formula, space group, functional, volume [Å³/atom]
BaCaSn2O6, No. 123, rigid-ion Morse (force field), 13.5